Simulation summary

When La on Hf's site in HfZrO4 (Pc) (polar orthorhombic phase, Hf and Zr in alternate (001) planes, charge +1, spin 1, about C1 symmetry, nucleus: Hf with 7 O at 2.02 to 2.25 Å, 7.2 Å from the atom with the most spin) is calculated with DD-PBE0 on HSE06 geometries (remark: a lower, rearranged state exists; the defect's images may have set the spin's place; the isotropic part lacks core polarization), the ¹⁷⁷Hf Fermi contact hyperfine interaction is -11.8 MHz and the dipolar ¹⁷⁷Hf hyperfine coupling constant T (A∥ = a_iso + 2T) is -0.43 MHz. We ran LDA on the defect pyrochlore phase of CaSnO3 (stress-free) (remark: not checked against measurements; the defect-pyrochlore cell's phonons weren't tested) and found that its E_rel (perovskite reference) is 1432.0 meV per formula unit. When the etch step *WI + *I → WI2(g) (the W is an adatom, and takes I from the terrace) on I-covered W(110) (3.5 I atoms per nm² on the terrace) (1.13 nm² cell) is calculated with rev-vdW-DF2//r2SCAN+rVV10 (remark: not checked against measurements; another form of the site takes a further ligand with no barrier; the open-shell product is less sure), the ΔE_rxn including desorption of the products is 7.40 eV. When an In atom (bonded to 6 O at 2.12 to 2.23 Å) in amorphous indium-zinc oxide (1:2 In:Zn) (defect-free, quenched sample 2) is calculated with r²SCAN (remark: such values missed their lab check, which had only other elements; a learned potential made the glass; the sign means little, as η is near 1), the ¹¹⁵In quadrupolar coupling constant C_Q is 120 MHz and the EFG asymmetry parameter η is 0.96. We ran scalar-relativistic PBE0 on an isolated neutral C–K atom pair (lowest electronic state found, relative to the separate atoms) (remark: not checked against measurements) and found that its potential energy of interaction with the atoms 0.35 Å apart is 790.2 eV, its potential energy of interaction with the atoms 0.4 Å apart is 569.3 eV, its potential energy of interaction with the atoms 0.45 Å apart is 425.4 eV, its potential energy of interaction with the atoms 0.5 Å apart is 327.9 eV, its potential energy of interaction with the atoms 0.6 Å apart is 203.2 eV and its potential energy of interaction with the atoms 0.7 Å apart is 122.7 eV. When the gas-phase dissociative ionization e⁻ + SeCl(OEt) → SeCl⁺ + OEt + 2 e⁻ is calculated with CCSD(T)//ωB97X-D3(BJ) (remark: not checked against measurements; a structure keeps a stray imaginary mode), the thermochemical threshold Eth(0 K) is 11.75 eV. When the gas-phase reaction PH2(OiPr) → PH2(OH) + propene is calculated with ωB97M-V//PBE0-D3(BJ) (remark: not checked against measurements), the one-step activation enthalpy at 298 K is 245.3 kJ/mol, the Gibbs free energy of activation at 298 K and 1 bar (one step) is 242 kJ/mol, the Gibbs free energy of activation at 500 K and 1 bar (one step) is 240 kJ/mol and the Gibbs free energy of activation at 700 K and 1 bar (one step) is 237 kJ/mol. When Mg and Si co-doped wurtzite AlN (8.33% and 8.33% of cation sites, respectively) ((0001) film at +3% biaxial strain, one quasi-random Al40Mg4Si4N48 cell) is calculated with r2SCAN+rVV10 (remark: this method missed its lab check), the ε∞,⊥ is 4.31 and the ε∞,∥ is 4.46. We ran transition-state theory on PBE0-D3(BJ) on the gas-phase reaction Si(NEt2)(OMe)3 → Si(NHEt)(OMe)3 + C2H4 (remark: not checked against measurements) and found that its common logarithm of the unimolecular rate coefficient in the high-pressure limit (s⁻¹), 200 °C is -18.4, its common logarithm of the unimolecular rate coefficient in the high-pressure limit (s⁻¹), 300 °C is -12.9 and its common logarithm of the unimolecular rate coefficient in the high-pressure limit (s⁻¹), 400 °C is -9.0. We ran LAK on r2SCAN geometries on an In atom (neighbours O at 2.11, 2.16, 2.16, 2.17, 2.28 and 2.39 Å; nearest metal Ga at 3.06 Å; 2.95 Å from the defect) at interstitial H (charge 0; as H on metal; nearest metals Zn at 1.7 Å, Ga at 1.9 Å, In at 2.9 Å, Ga at 3.1 Å and In at 3.1 Å) in a-InGaZnO (In:Ga:Zn = 2:2:1) (remark: a learned potential made the glass; the structure isn't a minimum in HSE06; this form is never the stable one in HSE06) and found that its s-like net spin within the atom's PAW radius is -0.002 electrons, its p spin population ρp inside the atom's PAW sphere is -0.002 electrons and its d spin density integrated over the atom's PAW sphere is 0.000 electrons. We ran PW6B95-D3(BJ)//ωB97X-D3(BJ) on the product complex of the gas-phase ligand exchange Al(N(CH3)2)3 + AlH3 → AlH(N(CH3)2)2 + AlH2(N(CH3)2) (singlet) (remark: not checked against measurements) and found that its 298 K enthalpy referenced to the isolated reactants is -248.5 kJ/mol. When an isolated pair of neutral Kr and Ba atoms (lowest electronic state found, relative to the separate atoms) is calculated with scalar-relativistic Hartree-Fock (remark: not checked against measurements), the potential energy of interaction with the atoms 1.4 Å apart is 71.58 eV, the potential energy of interaction with the atoms 1.5 Å apart is 52.70 eV, the potential energy of interaction with the atoms 1.6 Å apart is 38.79 eV, the potential energy of interaction with the atoms 1.8 Å apart is 21.07 eV, the potential energy of interaction with the atoms 2 Å apart is 11.58 eV and the potential energy of interaction with the atoms 2.2 Å apart is 6.377 eV.